First-principles data

BaCu(PO4)Cl [P212121, no. 19] by DFT (r2SCAN) → compression modulus 62 GPa